Simulation summary

orthorhombic BeO2H2(001)/rhombohedral BaTiF6(11-20) interface
functional: r²SCAN+rVV10
separation work: 0.385 J/m2
d_min (film–substrate): 1.74 Å
interface dipole (ID): 0.440 eV

bixbyite-structured In2O3(110)–Cu(001) interface
functional: r²SCAN+rVV10
remark: this method failed a lab check: a work of adhesion's change between two substrates
ideal work of separation (W_sep): 1.67 J/m2
Wad (capped at 2γ_metal): 1.67 J/m2
angle of contact: 100 deg

tetragonal Pd4Se(001)/cubic HfW2(100) interface
functional: r²SCAN+rVV10
separation work: 5.69 J/m2
d_min (film–substrate): 2.61 Å
contact potential: 0.869 eV

cubic Ta(110)/cubic CuAu3(110) interface
functional: r²SCAN+rVV10
separation work: 4.16 J/m2
d_min (film–substrate): 2.70 Å
contact potential: -0.109 eV

Pd(111) on NbN(110) (rock salt structure)
functional: r²SCAN+rVV10
ideal work of separation (W_sep): 3.63 J/m2
Wad (capped at 2γ_metal): 3.63 J/m2
angle of contact: 22.9 deg
interlayer distance at the interface: 2.03 Å

orthorhombic CaSnO3(100)/cubic BP(110) interface
functional: r²SCAN+rVV10
separation work: 2.47 J/m2
d_min (film–substrate): 1.45 Å
interface dipole (ID): -1.57 eV

P4mm BaTiO3(100) on P-4m2 AlInAs2(100) [zincblende (110)]
functional: r²SCAN+rVV10
separation work: 0.872 J/m2
d_min (film–substrate): 1.84 Å
interface dipole (ID): -0.890 eV

Pmc21 ScAlN2(100) [wurtzite (11-20)] on Pmn21 Cu3AsS4(010), fit 2
functional: r²SCAN+rVV10
separation work: 1.22 J/m2
d_min (film–substrate): 1.87 Å
interface dipole (ID): -1.74 eV

rhombohedral NaN3(01-12)/rhombohedral B6O(01-12) interface
functional: r²SCAN+rVV10
separation work: 1.71 J/m2
d_min (film–substrate): 1.50 Å
interface dipole (ID): -2.11 eV

orthorhombic Nb2B3(010)/cubic Cu(100) interface
functional: r²SCAN+rVV10
separation work: 3.51 J/m2
d_min (film–substrate): 2.49 Å
contact potential: -0.492 eV

cubic Au(111)/cubic MgO(100) interface, lattice match 2
functional: r²SCAN+rVV10
remark: this method failed a lab check: work of separation
separation work: 0.746 J/m2

cubic Al(100)/cubic NiMnSb(110) interface, lattice match 3
functional: r²SCAN+rVV10
separation work: 2.09 J/m2
d_min (film–substrate): 2.31 Å
contact potential: -0.181 eV

tetragonal NbP(101)/orthorhombic Ag3Sn(100) interface
functional: r²SCAN+rVV10
separation work: 2.03 J/m2
d_min (film–substrate): 2.45 Å
contact potential: 0.0155 eV

Pnma CoB(110) on P63/mmc PtSn(10-10)
functional: r²SCAN+rVV10
separation work: 2.46 J/m2
d_min (film–substrate): 2.12 Å
contact potential: 0.788 eV

monoclinic Ca3WO6(001)/tetragonal CuGaS2(101) interface
functional: r²SCAN+rVV10
separation work: 1.16 J/m2
d_min (film–substrate): 1.81 Å
interface dipole (ID): -2.77 eV

I4/mmm In(001) on R-3m Ti8C5(01-15), fit 2
functional: r²SCAN+rVV10
separation work: 2.60 J/m2
d_min (film–substrate): 2.35 Å
contact potential: 0.285 eV

cubic Cu(111)/cubic Mg3NF3(100) interface
functional: r²SCAN+rVV10
remark: this method failed a lab check: work of separation
separation work: 1.11 J/m2

trigonal PtSe2(0001)/orthorhombic HfSi2(001) interface
functional: r²SCAN+rVV10
separation work: 0.771 J/m2
d_min (film–substrate): 2.23 Å
contact potential: 0.492 eV

rhombohedral B6O(0001)/hexagonal WS2(0001) interface
functional: r²SCAN+rVV10
separation work: 0.411 J/m2
d_min (film–substrate): 2.40 Å
interface dipole (ID): 0.0215 eV

tetragonal InGaSb2(100) [zincblende (110)]/cubic Cu3TaS4(110) interface
functional: r²SCAN+rVV10
separation work: 0.653 J/m2
d_min (film–substrate): 2.47 Å
interface dipole (ID): 0.104 eV

orthorhombic Ca3Ti2O7(100)/hexagonal GaN(11-20) interface
functional: r²SCAN+rVV10
separation work: 2.39 J/m2
d_min (film–substrate): 2.02 Å
interface dipole (ID): -3.60 eV

cubic LaS(100)/InSe(0001) [P-6m2] interface
functional: r²SCAN+rVV10
remark: this method failed a lab check: work of separation
separation work: 0.852 J/m2

Zr-terminated Zr2SnC(0001)–In(101) interface
functional: r²SCAN+rVV10
ideal work of separation (W_sep): 3.03 J/m2
Wad (capped at 2γ_metal): 1.03 J/m2
angle of contact: 0 deg
interlayer distance at the interface: 2.43 Å

trigonal La2O2Se(0001)/cubic HfO2(111) interface
functional: r²SCAN+rVV10
separation work: 1.67 J/m2
d_min (film–substrate): 2.08 Å
interface dipole (ID): -1.51 eV

cubic Ag(111)/cubic BAs(111)A interface, lattice match 3
functional: r²SCAN+rVV10
remark: this method failed a lab check: work of separation
separation work: 1.53 J/m2

cubic HoHg(110)/trigonal Ba3MgNb2O9(11-20) interface
functional: r²SCAN+rVV10
remark: this method failed a lab check: work of separation
separation work: 1.66 J/m2

orthorhombic ZrSi2(021)/orthorhombic PtSi(101) interface
functional: r²SCAN+rVV10
separation work: 2.89 J/m2
d_min (film–substrate): 2.40 Å
contact potential: -0.253 eV

tetragonal Sn(110)/rhombohedral HgIn(01-12) interface
functional: r²SCAN+rVV10
separation work: 0.968 J/m2
d_min (film–substrate): 2.90 Å
contact potential: 0.439 eV

Mo2C(101)–Pd(111) interface
functional: r²SCAN+rVV10
ideal work of separation (W_sep): 3.88 J/m2
Wad (capped at 2γ_metal): 3.78 J/m2
angle of contact: 0 deg
interlayer distance at the interface: 1.91 Å

tetragonal ThOTe(001)/orthorhombic CsPbBr3(010) interface
functional: r²SCAN+rVV10
separation work: 0.313 J/m2
d_min (film–substrate): 3.31 Å
interface dipole (ID): -0.373 eV

R32 Ni3S2(01-12) on Pa-3 SrN2O6(110), fit 2
functional: r²SCAN+rVV10
remark: this method failed a lab check: work of separation
separation work: 0.392 J/m2

P4132 Mo3Al2C(100) on Fm-3m TiC(100)
functional: r²SCAN+rVV10
separation work: 3.96 J/m2
d_min (film–substrate): 1.45 Å
contact potential: -0.357 eV